First-principles data

Crystal & Space group & System & Method & Remark & Result \\
\hline
the gas-phase ion-pair formation e⁻ + SeH(NiPr2) → SeH⁻ + NiPr2⁺ (rearranged) + e⁻ & - & - & PBE0-D3(BJ)//ωB97X-D3(BJ) & not checked against measurements & 0 K thermochemical limit for the reaction 4.44 eV \\
one C atom on free-standing pristine monolayer 1H-WS2 & - & at the transition state for passing through & r²SCAN+rVV10 & the top is a crossing of two spin states, not a saddle & perpendicular distance to the sheet mid-plane 2.56 Å; atoms-in-molecules (Bader) charge of the carbon atom -0.38 e; magnetic moment on C within the projector augmented-wave sphere 0.00 μB; shortest distance between the guest C and the S atoms of the sheet 1.69 Å; shortest distance between the guest C and the W atoms of the sheet 2.55 Å; maximum atomic displacement in the sheet 0.20 Å \\
NiSi & Pnma & Cd$_\text{Si}$ defect, chemical-potential range limited by precipitation of the pure elements or by vacancies forming spontaneously, without other compounds as competing phases & r2SCAN & not checked against measurements & defect formation energy of dissolved Cd, Ni-rich chemical potentials, bulk Cd reference 0.60 eV; defect formation energy of dissolved Cd, Si-rich chemical potentials, bulk Cd reference 1.55 eV \\
wurtzite ZnO containing 16.7 at.% manganese relative to total cations & - & fully relaxed, one Zn$_{40}$Mn$_8$O$_{48}$ SQS, uniform switching through the layered hexagonal (P6_3/mmc) structure & HSE06 on r²SCAN+rVV10 geometries & not checked against measurements; a structure has almost no gap, so the k-mesh may be too coarse; an electronic state is unsure; sensitive to the k-mesh or electronic state & energy barrier for polarization reversal 112.7 meV per formula unit \\
CuAu-I ordered InGaAs$_2$ & P$\bar{4}$m2 & Nb$_\text{Ga}$ defect, ordered alloy, lowest-energy configuration for each charge state & DD-r²SCAN & not checked against measurements & relaxation volume ΔV$_{rel}$ of the 0 charge state 8.2 Å3; dE_f/dε for biaxial strain in the (001) plane, tension positive, q = 0 -50 meV/%; dE_f/dε for uniaxial stress along tetragonal [100], tension positive, charge state 0 -24 meV/% \\
amorphous ternary oxide containing indium and zinc in a mole ratio of 1 to 1 & - & O atom (bonded to 3 In and 1 Zn; 3.62 Å from the defect) at an O vacancy (charge 0; the missing O was bonded to 1 In and 3 Zn; nearest metals In at 1.9 Å, Zn at 2.0 Å, Zn at 2.3 Å, Zn at 2.4 Å and In at 2.9 Å) & r2SCAN & such values missed their lab check; a learned potential made the glass; it may ionize in a larger cell & C_Q (e²qQ/h) of ¹⁷O 2.63 MHz; quadrupole asymmetry parameter η 0.36 \\
elementary step Al(CH$_2$CHCH$_2$)(C$_2$H$_5$)* + * → Al(CH$_2$CHCH$_2$)* + C$_2$H$_5$* on Al-terminated NiAl(100) & - & - & r²SCAN+rVV10//rev-vdW-DF2 & the same calculation in rev-vdW-DF2 missed its lab check; the barrier may be far too high, as the path may not begin at the reactant's lowest pose & forward activation barrier from the adsorbed reactant 1.04 eV \\
gas-phase reaction Pt(CO)$_2$(C4H8O) → Pt(CO)$_2$ + C4H8O & - & thf: tetrahydrofuran & PBE0-D3(BJ)//ωB97X-D3(BJ) & not checked against measurements & bond dissociation energy at 0 K 0.31 eV \\
rutile GeO2 & P42/mnm & Ag on Ge's site, charge 0, spin 1/2, about D2h symmetry, nucleus: O with 3 Ge at 1.86 to 1.89 Å, 4.38 Å from the atom with the most spin, mean of 2 alike & DD-PBE0 on HSE06 geometries & - & isotropic ¹⁷O hyperfine constant A$_{iso}$ -13.3 MHz; electron–nuclear dipolar coupling constant T for ¹⁷O (A∥ = A$_{iso}$ + 2T) -4.01 MHz; ¹⁷O quadrupole coupling constant 7.86 MHz; Voronoi atomic spin population ρ 0.022 electrons \\
amorphous form of Ga$_2$O$_3$ & - & Ga atom (bonded to 4 O; 3.34 Å from the defect) at interstitial H (charge +1; as a hydroxyl; nearest metals Ga at 2.4 Å, Ga at 2.4 Å, Ga at 2.8 Å, Ga at 3.0 Å and Ga at 3.3 Å) & LAK on r²SCAN geometries & such values missed their lab check; a learned potential made the glass & ⁷¹Ga quadrupole coupling C_Q (eQV_zz/h) 10.4 MHz \\
a single Cu adatom on Pt(111) under 3% of biaxial compression & - & - & transition-state theory on r²SCAN+rVV10 & not checked against measurements; the program warned about an electronic state; only a scale, as the barrier is under 3 kT & jump rate per path along the easiest diffusion direction at 400 °C 1.6e+11 s⁻¹ \\
clean copper (110) surface & - & ordered monolayer of the carboxylic acid C5H10O2 (R-COOH → RCOO* + ½ H2, R = butyl), surface density 3.72 molecules per nm², 1 in each cell & rev-vdW-DF2 & this kind of calculation missed its lab check & molecular layer thickness, taken as the vertical distance from the uncoated surface's top atom to the layer's top atom, H not counted 6.0 Å \\
a-HfO$_2$ with F coverage of 6.7 nm⁻² & - & surface Hf atom (bonded to 6 O, and to Cl of the adsorbate; 3.9 Å below the adsorbate-free surface's top heavy atom) beside intact adsorbed TiCl4, coverage 0.84 × 10¹⁴ cm⁻² & HSE06 ΔSCF on r²SCAN+rVV10 geometries & its lab check passed, but had no case like this; one small patch, and a learned potential made the glass; the surface is metastable, as it has a lower form; its calibration, in a metal, may not carry over; a bond of the surface opens; less sure for a transition metal in a compound & Hf 4f7/2 BE (vs. E$_{vac}$ of the adsorbate-free surface, one-point calibration to experiment) 22.44 eV \\
V_O near the a-ZrO$_2$/a-Al$_2$O$_3$ interface & - & 0.9 Å from interface 1 on the amorphous Al$_2$O$_3$ side & HSE06 & one site in one model; includes a wider rearrangement of the stack; a lower structure may be missing; this method missed its lab check & Fermi level above the amorphous ZrO$_2$ VBM at which charge states +2 and 0 have equal formation energy 4.11 eV \\
amorphous ternary oxide containing gallium and zinc in a mole ratio of 5 to 1 & - & O atom (bonded to 2 Ga and 1 Zn; 3.43 Å from the defect) at an O vacancy with one H 2.4 Å away (charge -1; as H on metal; the missing O was bonded to 2 Ga and 1 Zn; the metals nearest to the vacant site are Ga at 1.5 Å, Zn at 1.7 Å, Ga at 2.1 Å, Ga at 2.6 Å and Ga at 2.9 Å) & r2SCAN & not checked against measurements; a learned potential made the glass; metals trap two of the electrons; without the cell's charged background, about 0.2 eV higher per unit of positive charge; with the core hole its sign may differ & O 1s BE shift (initial state only) vs. mean O BE of the defect-free film 0.03 eV; ΔE$_B$(O 1s, initial state) with respect to the same site in the defect-free cell 0.12 eV \\
an N dangling bond (backed by two Si and one Ga) with added F near the interface of Si3N4 on the polar faces of Al0.25Ga0.75N & - & 1.1 Å into the amorphous Si3N4 from interface 1, the metal face, (0001), of Al0.25Ga0.75N against Si3N4 & HSE06 & one site in one model; a lower structure may be missing; the passivant doesn't stay bonded at the defect; the defect moves or rebonds away from this site; a nearby site is lower; a lower state of another sort isn't counted; this method missed its lab check & E(0/-1) − E$_V$, with E$_V$ of Al$_{0.25}$Ga$_{0.75}$N 1.28 eV \\
decomposition of N$_2$H$_4$* to NH$_2$NH* + H* on the (321) surface of molybdenum precovered with ethylbenzene at 1.2 molecules per square nanometer & - & 1.67 nm² cell, PhEt: ethylbenzene & RPBE//rev-vdW-DF2 & any barrier to entering the layer is left out & transition-state energy referenced to the vapor-phase reactant -0.20 eV \\
alpha-Al2O3 & R-3c & C on Al's site next to Ga on Al's site, charge +2, C1 symmetry, local vibrational mode: the highest of 3 & HSE06 at r²SCAN's lattice & its lab check passed, but had no case like this & vibrational frequency in the harmonic approximation 1462 cm⁻¹ \\
second transition state in the aqueous oxidation of the Si-Si bond of SiF3-SiH3 (a cluster model of silicon) by H2O2 with F⁻ & - & 3 further explicit waters, etchant at 1 mol/L, its parts already together, multistep oxidation; at this point: Si-O forms and 2 H transfers & ωB97M-V/SMD//B3LYP-D4 & - & Si(central)–Si(leaving) Wiberg index 0.79; central Si atomic charge (IAO) 1.66 e; leaving-silicon IAO charge 0.20 e; Wiberg index for the partially formed Si-O bond 0.47 \\
the aqueous conversion of [Al(C9H6NO)(H2O)4]²⁺ (octahedral, singlet, ligand bound by 1 phenolic O and 1 ring N) to [Al(C9H7NO)(OH)(H2O)4]²⁺ (octahedral, singlet, ligand bound by 1 phenolic O, protonated at ring N) & - & balanced by liquid water; ligand, in any protonation state: 8-hydroxyquinolinate & ωB97M-V/SMD//B3LYP-D4 with no outer waters & not checked against measurements & standard Gibbs free energy change at 25 °C 10.7 kJ mol⁻¹ \\
gaseous IrF4 & - & name: iridium tetrafluoride & binary-encounter-Bethe (BEB) theory on G0W0 levels//ωB97X-D3(BJ) & not checked against measurements & peak total electron-impact ionisation cross-section 9.57 Å²; electron energy at the ionization cross section maximum 110 eV \\
atomic Al adsorbed on Al/Cu-terminated θ-CuAl2(101) & - & - & rev-vdW-DF2 & this method missed its lab check & formation energy with solid elemental Al as reference 0.02 eV \\
gaseous Mn(OH)(acac) & - & name: (acetylacetonato)(hydroxo)manganese & G0W0@ωB97X-D3(BJ)//ωB97X-D3(BJ) & not checked against measurements & binding energy of occupied level 13, counted from the highest, with levels of like energy grouped 12.5 eV; binding energy of occupied level 14, counted from the highest, with levels of like energy grouped 12.6 eV; binding energy of occupied level 15, counted from the highest, with levels of like energy grouped 13.1 eV; binding energy of occupied level 16, counted from the highest, with levels of like energy grouped 13.3 eV; binding energy of occupied level 17, counted from the highest, with levels of like energy grouped 13.5 eV; binding energy of occupied level 18, counted from the highest, with levels of like energy grouped 13.9 eV \\
4H-SiC & P6$_3$mc & B$_\text{Si}$-Mg$_\text{Si}$ complex, 4H polytype, charge 0, spin 3/2, on the quasi-cubic site of Si and the quasi-cubic site of Si, about C1 symmetry, nucleus: B with 4 C at 1.67 to 1.77 Å, part of the defect, 1.67 Å from the atom with the most spin & HSE06 & the ground state is unsure & Voronoi atomic spin population ρ 0.002 electrons; s contribution to the site's PAW-sphere spin magnetisation -0.004 electrons; p contribution to the site's PAW-sphere spin magnetisation -0.002 electrons \\